Computed values

We ran transition-state theory on ωB97M-V//r2SCAN+rVV10 on the reaction O-H* + Ru(EtCp)2 → O-Ru(EtCp)* + EtCpH (Ru(EtCp)2 = bis(ethylcyclopentadienyl)ruthenium) at a full inhibitor layer of (diethylamino)trimethylsilane (bound by SiMe3(NEt2) + H* → SiC3H9* + C4H11N; 0.7 per nm²) on methylated amorphous SiO2 (a model of SiOCH), with 2.8 Si-CH3 and 1.4 OH per nm² (1.45 nm² cell, gas at 10 Pa) (remark: not checked against measurements; one patch of a glass that a learned potential made; the slab may have a lower form; with estimated vibrations) and found that its log₁₀ of the net reaction rate per surface site (s⁻¹) at 150 °C, side reactions ignored is -24.5, its log₁₀ of the net reaction rate per surface site (s⁻¹) at 250 °C, side reactions ignored is -20.0 and its log₁₀ of the net reaction rate per surface site (s⁻¹) at 350 °C, side reactions ignored is -17.0. We ran transition-state theory on optB88-vdW//r2SCAN+rVV10 on the reaction Hf(NMe2)4 → C8H23HfN4* + H* (by C-H scission; Hf(NMe2)4 = tetrakis(dimethylamido)hafnium) at a full inhibitor layer of (diethylamino)trimethylsilane (bound by SiMe3(NEt2) → SiC7H18N* + ½ H2; 2.0 per nm²) on bare tungsten(110) (1.48 nm² surface unit cell, gas-phase pressure of 10 Pa) (remark: not checked against measurements; an unconfirmed saddle; assumes that the H is carried off; its electronic state is in doubt; the inhibitors move aside, over an unknown barrier; with estimated vibrations) and found that its log₁₀ of the net reaction rate per surface site (s⁻¹) at 150 °C, side reactions ignored is -10.6, its log₁₀ of the net reaction rate per surface site (s⁻¹) at 250 °C, side reactions ignored is -9.9 and its log₁₀ of the net reaction rate per surface site (s⁻¹) at 350 °C, side reactions ignored is -9.4. When the reaction O-H* + GaCl3 → O-GaCl2* + HCl at a full inhibitor layer of (dimethylamino)trimethylsilane (bound by SiMe3(NMe2) + H* → SiC3H9* + C2H7N; 2.7 per nm²), less one molecule per cell, on amorphous Al2O3 with 7.2 OH per nm² (1.11 nm² cell, gas at 10 Pa) is calculated with transition-state theory on ωB97M-V//r2SCAN+rVV10 (remark: not checked against measurements; from a constrained structure, not a true saddle; one patch of a glass that a learned potential made; the slab has a lower form; the true top may be higher; with estimated vibrations), the log₁₀ of the net reaction rate per surface site (s⁻¹) at 150 °C, side reactions ignored is -3.1, the log₁₀ of the net reaction rate per surface site (s⁻¹) at 250 °C, side reactions ignored is 0.0 and the log₁₀ of the net reaction rate per surface site (s⁻¹) at 350 °C, side reactions ignored is 2.1. We ran transition-state theory on HSE06-D3(BJ)//r2SCAN+rVV10 on the reaction O-H* + MoO2Br2 → O-MoO2Br* + HBr on beta-Si3N4 (0001) with 6.0 OH and 6.0 NH groups per nm² (1.50 nm² surface unit cell, gas-phase pressure of 10 Pa) (remark: r2SCAN+rVV10 missed its lab check on sticking probabilities; the slab has a lower form) and found that its log₁₀ of the net reaction rate per surface site (s⁻¹) at 150 °C, side reactions ignored is -0.5, its log₁₀ of the net reaction rate per surface site (s⁻¹) at 250 °C, side reactions ignored is -0.5, its log₁₀ of the net reaction rate per surface site (s⁻¹) at 350 °C, side reactions ignored is -0.5 and its log₁₀ of the net reaction rate per surface site (s⁻¹) at 450 °C, side reactions ignored is -0.4.